{"compound": "InP3 on GaAs(001)", "method": "r²SCAN with HSE06 band edges", "remark": "this method failed its lab check", "n-type Schottky barrier [eV]": 0.10, "p-type Schottky barrier [eV]": 1.13}
{"compound": "rhombohedral RbYS₂(112̄0)/monoclinic SrGeO₃(111̄)", "method": "r²SCAN+rVV10", "work of separation [J/m²]": 0.78, "shortest nearest-neighbour distance across the interface [Å]": 2.18, "interface dipole Δ [eV]": -0.49}
{"compound": "Ge₇Sn with a TiO₂ overlayer", "method": "r²SCAN with hybrid band edges", "remark": "a learned potential made the glass; this method failed its lab check", "conduction band discontinuity (barrier for electrons) [eV]": 1.301, "valence band discontinuity (barrier for holes) [eV]": 3.34}
{"compound": "tetragonal V₈N(210)/hexagonal Ba₄Ta₂O₉(101̄2)", "method": "r²SCAN+rVV10", "shortest nearest-neighbour distance across the interface [Å]": 1.86, "interface dipole Δ [eV]": 2.30}
{"compound": "film of Rh on diamond(001)", "method": "r²SCAN", "interfacial energy per unit area (γ_int) [J/m²]": 3.52}
{"compound": "VSb2 on ZnO(10-10)", "method": "r²SCAN", "interfacial energy per unit area (γ_int) [J/m²]": 0.27}
{"compound": "film of Ta₂Se on InP(110)", "method": "r²SCAN with HSE06 band edges", "remark": "this method failed its lab check", "n-type Schottky barrier [eV]": 0.23, "p-type Schottky barrier [eV]": 1.10}
{"compound": "β-DyH₂(111) on orthorhombic BaPdS₂(110)", "method": "r²SCAN+rVV10 with HSE06 band edges", "remark": "this method failed a lab check: a barrier's change between two metals on one substrate; 4f levels left out", "n-type Schottky barrier [eV]": -0.06, "p-type Schottky barrier [eV]": 1.26}
{"compound": "Cmcm CaAg(001) on Cmc21 Bi2SiO5(100)", "method": "r²SCAN+rVV10", "shortest nearest-neighbour distance across the interface [Å]": 2.18, "interface dipole Δ [eV]": -0.35}
{"compound": "cubic TiPtSn(110)/rhombohedral RbHoSe₂(101̄4)", "method": "r²SCAN+rVV10", "work of separation [J/m²]": 0.97, "shortest nearest-neighbour distance across the interface [Å]": 2.61, "interface dipole Δ [eV]": 1.38}
{"compound": "cuprite Cu₂O(110) deposited on tetragonal Cu₂CdSiTe₄(110)", "method": "r²SCAN+rVV10 with HSE06 band edges", "valence-band edge of Cu₂O above that of Cu₂CdSiTe₄ [eV]": -0.38, "conduction-band edge of Cu₂O above that of Cu₂CdSiTe₄ [eV]": 0.43}
{"compound": "Os(0001) on Al2SiO5(101) (andalusite structure)", "method": "r²SCAN+rVV10", "remark": "this method failed a lab check: a work of adhesion's change between two substrates", "work of separation [J/m²]": 1.02, "work of adhesion (lesser of the work of separation and twice the metal surface energy) [J/m²]": 1.02, "equilibrium wetting angle θeq [deg]": 136}